* alpha-ThSi2-type LaSi2 (space group I41/amd), r2SCAN structure: LAK + Boltzmann transport with a constant mean free path (remark: not checked against measurements) transverse orbital magnetoresistance Δρ/ρ (averaged over three axes, with field times mean free path at 100 T nm) 2.0 %, transverse orbital magnetoresistance Δρ/ρ (averaged over three axes, with field times mean free path at 1000 T nm) 38 %, longitudinal orbital magnetoresistance Δρ/ρ (averaged over three axes, with field times mean free path at 100 T nm) 1.2 %, longitudinal orbital magnetoresistance Δρ/ρ (averaged over three axes, with field times mean free path at 1000 T nm) 24 %
* Li2Ca2Ta3O10 (space group I4/mmm, tetragonal), after r2SCAN structural relaxation: HSE06 + Boltzmann transport with a constant mean free path (remark: not checked against measurements) transverse orbital magnetoresistance Δρ/ρ (averaged over three axes, with field times mean free path at 100 T nm) 0.80 %, transverse orbital magnetoresistance Δρ/ρ (averaged over three axes, with field times mean free path at 1000 T nm) 43 %, longitudinal orbital magnetoresistance Δρ/ρ (averaged over three axes, with field times mean free path at 100 T nm) 0.025 %, longitudinal orbital magnetoresistance Δρ/ρ (averaged over three axes, with field times mean free path at 1000 T nm) 0.38 %
* L21 Ni2VGa, after r2SCAN structural relaxation: HSE06 + Boltzmann transport with a constant mean free path (remark: not checked against measurements; the lattice has imaginary phonons at 295 K in one or more functionals) transverse orbital magnetoresistance Δρ/ρ (averaged over three axes, with field times mean free path at 100 T nm) 0.52 %, transverse orbital magnetoresistance Δρ/ρ (averaged over three axes, with field times mean free path at 1000 T nm) 31 %, longitudinal orbital magnetoresistance Δρ/ρ (averaged over three axes, with field times mean free path at 100 T nm) 0.17 %, longitudinal orbital magnetoresistance Δρ/ρ (averaged over three axes, with field times mean free path at 1000 T nm) 3.1 %
* LuCoC2 (space group Amm2, orthorhombic), r²SCAN geometry, a < b < c setting: LAK + Boltzmann transport with a constant mean free path (remark: not checked against measurements) transverse orbital magnetoresistance Δρ/ρ (averaged over three axes, with field times mean free path at 100 T nm) 1.1 %, transverse orbital magnetoresistance Δρ/ρ (averaged over three axes, with field times mean free path at 1000 T nm) 35 %, longitudinal orbital magnetoresistance Δρ/ρ (averaged over three axes, with field times mean free path at 100 T nm) 0.46 %, longitudinal orbital magnetoresistance Δρ/ρ (averaged over three axes, with field times mean free path at 1000 T nm) 11 %
* SnTaS2 (space group P6_3/mmc, hexagonal), after r2SCAN structural relaxation: LAK + Boltzmann transport with a constant mean free path (remark: not checked against measurements) transverse orbital magnetoresistance Δρ/ρ (averaged over three axes, with field times mean free path at 100 T nm) 1.7 %, transverse orbital magnetoresistance Δρ/ρ (averaged over three axes, with field times mean free path at 1000 T nm) 24 %, longitudinal orbital magnetoresistance Δρ/ρ (averaged over three axes, with field times mean free path at 100 T nm) 0.56 %, longitudinal orbital magnetoresistance Δρ/ρ (averaged over three axes, with field times mean free path at 1000 T nm) 4.3 %
* Ta3Be2 (space group P4/mbm, tetragonal), after r2SCAN structural relaxation: r2SCAN + Boltzmann transport with a constant mean free path (remark: not checked against measurements) transverse orbital magnetoresistance Δρ/ρ (averaged over three axes, with field times mean free path at 100 T nm) 1.1 %, transverse orbital magnetoresistance Δρ/ρ (averaged over three axes, with field times mean free path at 1000 T nm) 28 %, longitudinal orbital magnetoresistance Δρ/ρ (averaged over three axes, with field times mean free path at 100 T nm) 0.38 %, longitudinal orbital magnetoresistance Δρ/ρ (averaged over three axes, with field times mean free path at 1000 T nm) 8.4 %
* KAu4Sn2 (space group I-4c2, tetragonal), after r2SCAN structural relaxation: LAK + Boltzmann transport with a constant mean free path (remark: not checked against measurements) transverse orbital magnetoresistance Δρ/ρ (averaged over three axes, with field times mean free path at 100 T nm) 4.7 %, transverse orbital magnetoresistance Δρ/ρ (averaged over three axes, with field times mean free path at 1000 T nm) 84 %, longitudinal orbital magnetoresistance Δρ/ρ (averaged over three axes, with field times mean free path at 100 T nm) 1.7 %, longitudinal orbital magnetoresistance Δρ/ρ (averaged over three axes, with field times mean free path at 1000 T nm) 24 %
* Zr3Au2Al (space group Fd-3m, cubic), after r2SCAN structural relaxation: r2SCAN + SOC + Boltzmann transport with a constant mean free path (remark: not checked against measurements) transverse orbital magnetoresistance Δρ/ρ (averaged over three axes, with field times mean free path at 100 T nm) 5.9 %, transverse orbital magnetoresistance Δρ/ρ (averaged over three axes, with field times mean free path at 1000 T nm) 110 %, longitudinal orbital magnetoresistance Δρ/ρ (averaged over three axes, with field times mean free path at 100 T nm) 3.7 %, longitudinal orbital magnetoresistance Δρ/ρ (averaged over three axes, with field times mean free path at 1000 T nm) 49 %
* Nb7As4 (space group C2/m), r2SCAN structure, axes b < c < a: r2SCAN + SOC + Boltzmann transport with a constant mean free path (remark: not checked against measurements) transverse orbital magnetoresistance Δρ/ρ (averaged over three axes, with field times mean free path at 100 T nm) 5.4 %, transverse orbital magnetoresistance Δρ/ρ (averaged over three axes, with field times mean free path at 1000 T nm) 110 %, longitudinal orbital magnetoresistance Δρ/ρ (averaged over three axes, with field times mean free path at 100 T nm) 3.1 %, longitudinal orbital magnetoresistance Δρ/ρ (averaged over three axes, with field times mean free path at 1000 T nm) 50 %
* Sr3Ir4Sn4 (space group I-43m, cubic), after r2SCAN structural relaxation: LAK + Boltzmann transport with a constant mean free path (remark: not checked against measurements) transverse orbital magnetoresistance Δρ/ρ (averaged over three axes, with field times mean free path at 100 T nm) 2.2 %, transverse orbital magnetoresistance Δρ/ρ (averaged over three axes, with field times mean free path at 1000 T nm) 75 %, longitudinal orbital magnetoresistance Δρ/ρ (averaged over three axes, with field times mean free path at 100 T nm) 1.5 %, longitudinal orbital magnetoresistance Δρ/ρ (averaged over three axes, with field times mean free path at 1000 T nm) 28 %
* La7Pd3 (space group P6_3mc, hexagonal), after r2SCAN structural relaxation: r2SCAN + Boltzmann transport with a constant mean free path (remark: not checked against measurements) transverse orbital magnetoresistance Δρ/ρ (averaged over three axes, with field times mean free path at 100 T nm) 5.0 %, transverse orbital magnetoresistance Δρ/ρ (averaged over three axes, with field times mean free path at 1000 T nm) 130 %, longitudinal orbital magnetoresistance Δρ/ρ (averaged over three axes, with field times mean free path at 100 T nm) 2.3 %, longitudinal orbital magnetoresistance Δρ/ρ (averaged over three axes, with field times mean free path at 1000 T nm) 39 %
* Nb2Te3 (space group C2/m, monoclinic), crystal structure from r²SCAN, cell edges b, c, a in order of increasing length: PBEsol + Boltzmann transport with a constant mean free path (remark: not checked against measurements; without dispersion, so weakly bound layers or chains may lie too far apart) transverse orbital magnetoresistance Δρ/ρ (averaged over three axes, with field times mean free path at 100 T nm) 3.8 %, transverse orbital magnetoresistance Δρ/ρ (averaged over three axes, with field times mean free path at 1000 T nm) 89 %, longitudinal orbital magnetoresistance Δρ/ρ (averaged over three axes, with field times mean free path at 100 T nm) 2.4 %, longitudinal orbital magnetoresistance Δρ/ρ (averaged over three axes, with field times mean free path at 1000 T nm) 39 %
* MgAg2Cd (space group Fm-3m, cubic), after r2SCAN structural relaxation: HSE06 + Boltzmann transport with a constant mean free path (remark: not checked against measurements) transverse orbital magnetoresistance Δρ/ρ (averaged over three axes, with field times mean free path at 100 T nm) 0.85 %, transverse orbital magnetoresistance Δρ/ρ (averaged over three axes, with field times mean free path at 1000 T nm) 23 %, longitudinal orbital magnetoresistance Δρ/ρ (averaged over three axes, with field times mean free path at 100 T nm) 0.31 %, longitudinal orbital magnetoresistance Δρ/ρ (averaged over three axes, with field times mean free path at 1000 T nm) 11 %
* NaPd3Si2 (space group Imm2, orthorhombic), relaxed using the r2SCAN functional, c the shortest axis and b the longest: r2SCAN + SOC + Boltzmann transport with a constant mean free path (remark: not checked against measurements) transverse orbital magnetoresistance Δρ/ρ (averaged over three axes, with field times mean free path at 100 T nm) 1.9 %, transverse orbital magnetoresistance Δρ/ρ (averaged over three axes, with field times mean free path at 1000 T nm) 58 %, longitudinal orbital magnetoresistance Δρ/ρ (averaged over three axes, with field times mean free path at 100 T nm) 0.73 %, longitudinal orbital magnetoresistance Δρ/ρ (averaged over three axes, with field times mean free path at 1000 T nm) 13 %
* YAl2Ge2 (space group P-3m1, trigonal), after r2SCAN structural relaxation: r2SCAN + Boltzmann transport with a constant mean free path (remark: not checked against measurements) transverse orbital magnetoresistance Δρ/ρ (averaged over three axes, with field times mean free path at 100 T nm) 0.74 %, transverse orbital magnetoresistance Δρ/ρ (averaged over three axes, with field times mean free path at 1000 T nm) 25 %, longitudinal orbital magnetoresistance Δρ/ρ (averaged over three axes, with field times mean free path at 100 T nm) 0.57 %, longitudinal orbital magnetoresistance Δρ/ρ (averaged over three axes, with field times mean free path at 1000 T nm) 25 %
* Ti8C5 (space group R-3m), r2SCAN structure: r2SCAN + Boltzmann transport with a constant mean free path (remark: not checked against measurements) transverse orbital magnetoresistance Δρ/ρ (averaged over three axes, with field times mean free path at 100 T nm) 4.8 %, transverse orbital magnetoresistance Δρ/ρ (averaged over three axes, with field times mean free path at 1000 T nm) 100 %, longitudinal orbital magnetoresistance Δρ/ρ (averaged over three axes, with field times mean free path at 100 T nm) 2.4 %, longitudinal orbital magnetoresistance Δρ/ρ (averaged over three axes, with field times mean free path at 1000 T nm) 41 %
* LaIr3B2 (space group P6/mmm, hexagonal), after r2SCAN structural relaxation: r2SCAN + SOC + Boltzmann transport with a constant mean free path (remark: not checked against measurements) transverse orbital magnetoresistance Δρ/ρ (averaged over three axes, with field times mean free path at 100 T nm) 1.3 %, transverse orbital magnetoresistance Δρ/ρ (averaged over three axes, with field times mean free path at 1000 T nm) 48 %, longitudinal orbital magnetoresistance Δρ/ρ (averaged over three axes, with field times mean free path at 100 T nm) 0.50 %, longitudinal orbital magnetoresistance Δρ/ρ (averaged over three axes, with field times mean free path at 1000 T nm) 11 %
* SrPdSi (space group P213), r2SCAN structure: PBEsol + Boltzmann transport with a constant mean free path (remark: not checked against measurements) transverse orbital magnetoresistance Δρ/ρ (averaged over three axes, with field times mean free path at 100 T nm) 0.89 %, transverse orbital magnetoresistance Δρ/ρ (averaged over three axes, with field times mean free path at 1000 T nm) 43 %, longitudinal orbital magnetoresistance Δρ/ρ (averaged over three axes, with field times mean free path at 100 T nm) 0.36 %, longitudinal orbital magnetoresistance Δρ/ρ (averaged over three axes, with field times mean free path at 1000 T nm) 8.1 %
* ScPtGe (space group Pnma, orthorhombic), after r2SCAN structural relaxation, unit cell with b < a < c: PBEsol + Boltzmann transport with a constant mean free path (remark: not checked against measurements) transverse orbital magnetoresistance Δρ/ρ (averaged over three axes, with field times mean free path at 100 T nm) 2.3 %, transverse orbital magnetoresistance Δρ/ρ (averaged over three axes, with field times mean free path at 1000 T nm) 47 %, longitudinal orbital magnetoresistance Δρ/ρ (averaged over three axes, with field times mean free path at 100 T nm) 1.4 %, longitudinal orbital magnetoresistance Δρ/ρ (averaged over three axes, with field times mean free path at 1000 T nm) 25 %
* LaAuIn (space group P-62m), r2SCAN structure: LAK + Boltzmann transport with a constant mean free path (remark: not checked against measurements) transverse orbital magnetoresistance Δρ/ρ (averaged over three axes, with field times mean free path at 100 T nm) 0.60 %, transverse orbital magnetoresistance Δρ/ρ (averaged over three axes, with field times mean free path at 1000 T nm) 27 %, longitudinal orbital magnetoresistance Δρ/ρ (averaged over three axes, with field times mean free path at 100 T nm) 0.20 %, longitudinal orbital magnetoresistance Δρ/ρ (averaged over three axes, with field times mean free path at 1000 T nm) 7.9 %
* Heusler Ni2NbGa (space group Fm-3m, cubic), after r2SCAN structural relaxation: r2SCAN + SOC + Boltzmann transport with a constant mean free path (remark: not checked against measurements; the lattice has imaginary phonons at 295 K in one or more functionals) transverse orbital magnetoresistance Δρ/ρ (averaged over three axes, with field times mean free path at 100 T nm) 0.56 %, transverse orbital magnetoresistance Δρ/ρ (averaged over three axes, with field times mean free path at 1000 T nm) 34 %, longitudinal orbital magnetoresistance Δρ/ρ (averaged over three axes, with field times mean free path at 100 T nm) 0.18 %, longitudinal orbital magnetoresistance Δρ/ρ (averaged over three axes, with field times mean free path at 1000 T nm) 4.0 %
* D023-ZrGa3, after r2SCAN structural relaxation: LAK + Boltzmann transport with a constant mean free path (remark: not checked against measurements) transverse orbital magnetoresistance Δρ/ρ (averaged over three axes, with field times mean free path at 100 T nm) 1.2 %, transverse orbital magnetoresistance Δρ/ρ (averaged over three axes, with field times mean free path at 1000 T nm) 40 %, longitudinal orbital magnetoresistance Δρ/ρ (averaged over three axes, with field times mean free path at 100 T nm) 0.74 %, longitudinal orbital magnetoresistance Δρ/ρ (averaged over three axes, with field times mean free path at 1000 T nm) 22 %
* Nb5Pd4P4 (space group I4/m, tetragonal), after r2SCAN structural relaxation: r2SCAN + Boltzmann transport with a constant mean free path (remark: not checked against measurements) transverse orbital magnetoresistance Δρ/ρ (averaged over three axes, with field times mean free path at 100 T nm) 2.6 %, transverse orbital magnetoresistance Δρ/ρ (averaged over three axes, with field times mean free path at 1000 T nm) 69 %, longitudinal orbital magnetoresistance Δρ/ρ (averaged over three axes, with field times mean free path at 100 T nm) 1.1 %, longitudinal orbital magnetoresistance Δρ/ρ (averaged over three axes, with field times mean free path at 1000 T nm) 22 %
* Zr5SiSb3 (space group P63/mcm), r2SCAN structure: r2SCAN + Boltzmann transport with a constant mean free path (remark: not checked against measurements) transverse orbital magnetoresistance Δρ/ρ (averaged over three axes, with field times mean free path at 100 T nm) 4.7 %, transverse orbital magnetoresistance Δρ/ρ (averaged over three axes, with field times mean free path at 1000 T nm) 88 %, longitudinal orbital magnetoresistance Δρ/ρ (averaged over three axes, with field times mean free path at 100 T nm) 2.5 %, longitudinal orbital magnetoresistance Δρ/ρ (averaged over three axes, with field times mean free path at 1000 T nm) 36 %